Calculated properties

V2Al (space group Cmcm)
functional: HSE06
mean density of states in a window of roughly ±0.2 eV centred on EF: 0.550 states/eV per atom